Calculated properties

HSE06+BSE gives SrPdH$_{6}$ (space group No. 166) a reflectivity at 589 nm of 20.73 % and a refractive index n (λ = 589 nm) of 2.671.

DFT-PBEsol predicts that Sn$_{2}$Ge$_{2}$SSe$_{3}$ (space group No. 139) (P = 4 GPa) has a reflectivity at 589 nm of 70.29 %, a refractive index n (λ = 589 nm) of 4.422, an extinction coefficient k at 589 nm of 5.490, a refractive index n (λ = 193 nm) of 1.143 and an extinction coefficient k at 193 nm of 1.748.

SCAN+rVV10 gives Mg2Zr2PdPtIn2 (space group P-4m2) a reflectivity at 589 nm of 44.94 %, a refractive index n (λ = 589 nm) of 2.596, an extinction coefficient k at 589 nm of 2.435, a refractive index n (λ = 193 nm) of 1.405 and an extinction coefficient k at 193 nm of 2.108.

DFT-r2SCAN gives MgPdAu6 (space group I4/mmm) (-2.4% biaxial strain in the (001) plane, other dimensions held) a reflectivity at 589 nm of 63.84 %, a refractive index n (λ = 589 nm) of 1.626, an extinction coefficient k at 589 nm of 3.330, a refractive index n (λ = 193 nm) of 1.435 and an extinction coefficient k at 193 nm of 1.525.

DFT-PBEsol gives Hf$_{2}$ZrTi$_{3}$Ge$_{2}$Si (space group No. 38) a reflectivity at 589 nm of 46.79 %, a refractive index n (λ = 589 nm) of 2.601, an extinction coefficient k at 589 nm of 2.566, a refractive index n (λ = 193 nm) of 2.261 and an extinction coefficient k at 193 nm of 2.131.

TASK predicts that RuAl$_{2}$ (space group No. 139) (uniaxial [110] strain of +2%, laterally clamped) has a reflectivity at 589 nm of 40.35 %, a refractive index n (λ = 589 nm) of 4.361, an extinction coefficient k at 589 nm of 0.710, a refractive index n (λ = 193 nm) of 2.193 and an extinction coefficient k at 193 nm of 2.464.

DFT-r2SCAN gives MoIr (space group No. 221) a reflectivity at 589 nm of 64.59 %, a refractive index n (λ = 589 nm) of 2.443 and a refractive index n (λ = 193 nm) of 1.036.

DSH+SOC predicts that gamma-tellurium dioxide (uniaxial [001] strain of +2%, laterally clamped) has a reflectivity at 589 nm of 11.51 %, a refractive index n (λ = 589 nm) of 2.027, an extinction coefficient k at 589 nm of 0.000, a refractive index n (λ = 193 nm) of 2.713 and an extinction coefficient k at 193 nm of 0.970. Measurements on unstrained TeO2 (tetragonal, P41212) find a refractive index of 2.3 (single crystal, at 630 nm).

DFT-r2SCAN gives ZrV$_{2}$Ti$_{3}$Ge$_{2}$Si (space group No. 38) a reflectivity at 589 nm of 54.98 %, a refractive index n (λ = 589 nm) of 2.523, an extinction coefficient k at 589 nm of 3.163, a refractive index n (λ = 193 nm) of 1.736 and an extinction coefficient k at 193 nm of 2.150.

HSE06+BSE predicts that trirutile zinc tantalate ((100) in-plane biaxial strain of +1.5%) has a reflectivity at 589 nm of 16.95 % and a refractive index n (λ = 589 nm) of 2.400.

DFT-HSE06 gives boron monosulfide (space group No. 42) a reflectivity at 589 nm of 17.89 %, a refractive index n (λ = 589 nm) of 2.466, an extinction coefficient k at 589 nm of 0.000, a refractive index n (λ = 193 nm) of 4.024 and an extinction coefficient k at 193 nm of 0.584.

HSE06+BSE predicts that SiC (space group P3m1) has a reflectivity at 589 nm of 21.59 % and a refractive index n (λ = 589 nm) of 2.736. In the lab, SiC (phase not stated) shows a refractive index of 2.67 (at 589 nm).

DFT (LDA) gives Ba2FePbS6 (space group P4/mmm) a reflectivity at 589 nm of 32.06 %, a refractive index n (λ = 589 nm) of 1.798, an extinction coefficient k at 589 nm of 1.660, a refractive index n (λ = 193 nm) of 1.612 and an extinction coefficient k at 193 nm of 1.563.

DFT-r2SCAN predicts that MnRh (space group No. 221) (remark: doubtful: two programs disagree under PBEsol) has a reflectivity at 589 nm of 57.37 %, a refractive index n (λ = 589 nm) of 2.336, an extinction coefficient k at 589 nm of 3.284 and an extinction coefficient k at 193 nm of 2.208.

DFT-PBEsol gives Pb$_{2}$NbSnO$_{6}$ (space group No. 123) a reflectivity at 589 nm of 12.53 %, a refractive index n (λ = 589 nm) of 2.060, an extinction coefficient k at 589 nm of 0.239, a refractive index n (λ = 193 nm) of 1.992 and an extinction coefficient k at 193 nm of 1.753.

DFT-r2SCAN predicts that AlB$_{2}$N$_{2}$Sb (space group No. 156) has a reflectivity at 589 nm of 14.08 %, a refractive index n (λ = 589 nm) of 1.729, an extinction coefficient k at 589 nm of 0.776, a refractive index n (λ = 193 nm) of 2.870 and an extinction coefficient k at 193 nm of 1.396.